Computed values

According to RPBE//rev-vdW-DF2, Al(CH₃)₂Cl* → Al(CH₃)Cl* + CH₃* on Br-precovered, Al-terminated Al₃Ta(110) (7.2 Br/nm²) (supercell area of 1.4 nm²) (remark: the barrier may be far too high, as the path may not begin at the reactant's lowest pose; the surface itself rearranges; counts from the reactant's rearranged layer; the top may be too high, as its layer is in a higher form than the reactant's; may include a further rebuilding of the surface) has an E_TS − E(gas-phase reactant) of 1.74 eV. At the optB88-vdW//rev-vdW-DF2 level, N₂H₄* → NH₂NH* + H* on Cp-precovered Rh(211) (1.7 Cp/nm²) (supercell area of 1.78 nm²) (remark: the same calculation in rev-vdW-DF2 missed its lab check on clean surfaces' barriers; the search may have missed a lower arrangement of the layer; any barrier to entering the layer is left out) shows an E_TS − E(gas-phase reactant) of -0.76 eV. At the RPBE//rev-vdW-DF2 level, SiH₃Cl* → SiH₃* + Cl* on Si-terminated C54-TiSi₂(111) with 5.9 I/nm² preadsorbed (supercell area of 1.36 nm²) (remark: the layer has a lower arrangement that the search missed; the surface itself rearranges; the path may rise further; only an estimate, as no saddle converged) shows an E_TS − E(gas-phase reactant) of 1.47 eV. According to r2SCAN+rVV10//rev-vdW-DF2, the reaction HCOOH* → CHOH* + O* on Mo(110) precovered with 1.8 CH2CHCHCH2 per nm² (1.12 nm² cell) (remark: the same calculation in rev-vdW-DF2 missed its lab check on clean surfaces' barriers; the layer has a lower arrangement that the search missed; the barrier may be too high, as the path starts above the reactants' lowest state; any barrier to entering the layer is left out) has an E_TS − E(gas-phase reactant) of -1.39 eV. At the RPBE//rev-vdW-DF2 level, Ru(CO)₅(a) → Ru(CO)₄(a) + CO(a) on oxygen-precovered ruthenium (0001) at 10.1 O nm⁻² (supercell area of 1.59 nm²) shows an E_TS − E(gas-phase reactant) of 0.11 eV and an E_TS(covered) − E_TS(clean), both relative to the gas phase of 2.35 eV. According to rev-vdW-DF2, Ni(CH₂CHCH₂)₂* → Ni(CH₂CHCH₂)* + CH₂CHCH₂* on H-precovered, Si-terminated NiSi₂(111) (7.8 H/nm²) (supercell area of 1.15 nm²) (remark: this method missed its lab check on clean surfaces' barriers) has an E_TS − E(gas-phase reactant) of -1.24 eV and an E_TS(covered) − E_TS(clean), both relative to the gas phase of 1.49 eV. According to optB88-vdW//rev-vdW-DF2, the reaction Al(C2H5)2(EtCp)* → Al(C2H5)2* + (EtCp)* on Al-terminated NiAl(100) (remark: the same calculation in rev-vdW-DF2 missed its lab check) has an E_TS − E(gas-phase reactant) of -2.33 eV. According to RPBE//rev-vdW-DF2, Cl transfer to the surface (SiHCl₃* → SiHCl₂* + Cl*) on the Si-terminated TaSi₂(10-12) slab with a preadsorbed Br layer of 7.9 atoms nm⁻² (supercell area of 1.53 nm²) (remark: the layer has a lower arrangement that the search missed; the surface itself rearranges; the layer rearranges into a higher form than its reference, and a lower one may exist; may include a further rebuilding of the surface; only an estimate, as no saddle converged) has an E_TS − E(gas-phase reactant) of 3.76 eV. At the RPBE//rev-vdW-DF2 level, the reaction Pt(CH3)3(Cp)* → Pt(cyclo[CCHCHCHCH])(CH3)3* + H* on Si-terminated PtSi(011) (axes b < a < c) precovered with 5.7 Cl per nm² (1.58 nm² cell) (remark: the surface itself rearranges; the layer rearranges into a higher form than its reference, and a lower one may exist) shows an E_TS − E(gas-phase reactant) of 2.78 eV. At the RPBE//rev-vdW-DF2 level, the reaction Cu(P(CH3)3)(acac)* → Cu(acac)* + P(CH3)3* on Al-terminated θ-CuAl2(001) precovered with 15.9 Al per nm² (1.83 nm² cell, acac: acetylacetonate) (remark: the top lies below the separated reactants or products) shows an E_TS − E(gas-phase reactant) of -0.82 eV. According to RPBE//rev-vdW-DF2, the reaction (CH3)2NNH2* → CH3N(CH2)NH2* + H* on Ir(111) precovered with 1.9 (EtCp) per nm² (1.61 nm² cell) (remark: any barrier to entering the layer is left out) has an E_TS − E(gas-phase reactant) of 0.75 eV. At the rev-vdW-DF2 level, the reaction SiH₃Cl* → SiH₃* + Cl* on Si-terminated IrSi(011) (axes b < a < c) precovered with 19.1 Ir per nm² (supercell area of 1.57 nm²) (remark: this method missed its lab check on clean surfaces' barriers; the path may rise further; only an estimate, as no saddle converged; a reactant or product has no intact minimum; further bonds break past the saddle) shows an E_TS − E(gas-phase reactant) of -0.47 eV. According to rev-vdW-DF2, the NbI₅* → NbI₄* + I* step on NbSi₂(10-12) with Si termination and 5.2 I per nm² preadsorbed (supercell area of 1.53 nm²) (remark: this method missed its lab check on clean surfaces' barriers; any barrier to entering the layer is left out; only an estimate, as no saddle converged) has an E_TS − E(gas-phase reactant) of -1.00 eV. According to r2SCAN+rVV10//rev-vdW-DF2, the reaction Ni(EtCp)2* → Ni(cyclo[C(CHCH3)CHCHCHCH])(EtCp)* + H* on Ni/Si-terminated NiSi(111) precovered with 3.9 CH3 per nm² (supercell area of 1.54 nm²) (remark: the same calculation in rev-vdW-DF2 missed its lab check on clean surfaces' barriers; any barrier to entering the layer is left out) has an E_TS − E(gas-phase reactant) of -0.37 eV. At the rev-vdW-DF2 level, SiHCl₃* dissociating to SiCl₃* + H* on Co/Si-terminated CoSi(100) at 1.3 iPr-amd/nm² (1.56 nm² cell, iPr-amd: N,N'-diisopropylacetamidinate) (remark: this method missed its lab check on clean surfaces' barriers; any barrier to entering the layer is left out) shows an E_TS − E(gas-phase reactant) of -0.06 eV. According to rev-vdW-DF2, CH₄* scission to CH₃* + H* on Al-terminated Al₃Ti (110) precovered by 8.6 CH₃ nm⁻² (supercell area of 1.4 nm²) (remark: this method missed its lab check on clean surfaces' barriers; the layer has a lower arrangement that the search missed; the surface itself rearranges; counts from the reactant's rearranged layer; the top may be too high, as its layer is in a higher form than the reactant's; the layer is metastable) has an E_TS − E(gas-phase reactant) of 2.61 eV and an E_TS(covered) − E_TS(clean), both relative to the gas phase of 1.07 eV. At the rev-vdW-DF2 level, Cl transfer to the surface (MoOCl₄* → MoOCl₃* + Cl*) on the Si-terminated Mo₃Si(110) slab with a preadsorbed I layer of 5.2 atoms nm⁻² (supercell area of 1.35 nm²) (remark: this method missed its lab check on clean surfaces' barriers; any barrier to entering the layer is left out; only an estimate, as no saddle converged) shows an E_TS − E(gas-phase reactant) of -1.73 eV. At the optB88-vdW//rev-vdW-DF2 level, the reaction WOCl4* → WCl4* + O* on Si-terminated tetragonal WSi2(112) precovered with 6.4 Cl per nm² (1.24 nm² cell) (remark: the same calculation in rev-vdW-DF2 missed its lab check on clean surfaces' barriers; the layer has a lower arrangement that the search missed; the saddle has no imaginary mode on a rigid slab; the surface itself rearranges; the layer rearranges into a higher form than its reference, and a lower one may exist; may include a further rebuilding of the surface; DFT didn't follow the whole path; the saddle is mainly another motion than the bond's breaking) shows an E_TS − E(gas-phase reactant) of 0.86 eV. According to RPBE//rev-vdW-DF2, the elementary step SiFI₃* + * → SiI₃* + F* on Mo₅Si₃(110) with Si termination (remark: the path may rise further; only an estimate, as no saddle converged; further bonds break past the saddle) has an E_TS − E(gas-phase reactant) of 0.48 eV. At the optB88-vdW//rev-vdW-DF2 level, the reaction Co(tmeda)Cl2* → Co(CH3N(CH2)CH2CH2N(CH3)CH3)Cl2* + H* on Si-terminated CoSi2(111) precovered with 6.1 Co per nm² (1.49 nm² cell, tmeda: tetramethylethylenediamine) (remark: the same calculation in rev-vdW-DF2 missed its lab check on clean surfaces' barriers; the barrier may be too high, as the path starts above the reactants' lowest state) shows an E_TS − E(gas-phase reactant) of -1.63 eV. At the optB88-vdW//rev-vdW-DF2 level, RuCl₂(CO)₃* → RuCl₂(CO)₂* + CO* on H-precovered, Al-terminated RuAl(100) (13.0 H/nm²) (supercell area of 1.07 nm²) (remark: the same calculation in rev-vdW-DF2 missed its lab check on clean surfaces' barriers; the barrier may be too high, as the path starts above the reactants' lowest state; the layer rearranges into a higher form than its reference, and a lower one may exist; any barrier to entering the layer is left out) shows an E_TS − E(gas-phase reactant) of -4.11 eV. According to r2SCAN+rVV10//rev-vdW-DF2, the reaction Mo(C6H6)2* → Mo(cyclo[CCHCHCHCHCH])(C6H6)* + H* on Si-terminated tetragonal MoSi2(112) precovered with 6.1 Cl per nm² (supercell area of 1.65 nm²) (remark: the same calculation in rev-vdW-DF2 missed its lab check on clean surfaces' barriers; the surface itself rearranges; the layer rearranges into a higher form than its reference, and a lower one may exist; the search may have missed a lower arrangement of the layer; may include a further rebuilding of the surface; any barrier to entering the layer is left out; only an estimate, as no saddle converged) has an E_TS − E(gas-phase reactant) of -0.16 eV. According to rev-vdW-DF2, the reaction Ni(CH2CHCH2)(Cp)* → Ni(CH2CHCH)(Cp)* + H* on Ni-terminated δ-Ni2Si(100) (axes b < a < c) precovered with 7.6 H per nm² (supercell area of 1.05 nm²) (remark: this method missed its lab check on clean surfaces' barriers; the barrier may be too high, as the path starts above the reactants' lowest state; the layer rearranges into a higher form than its reference, and a lower one may exist) has an E_TS − E(gas-phase reactant) of -0.91 eV. According to optB88-vdW//rev-vdW-DF2, the reaction AlH(CH3)2* → AlH(CH3)* + CH3* on Al/Ir-terminated IrAl(110) precovered with 15.6 Ir per nm² (1.02 nm² cell) (remark: the same calculation in rev-vdW-DF2 missed its lab check on clean surfaces' barriers; further bonds break past the saddle) has an E_TS − E(gas-phase reactant) of -2.85 eV.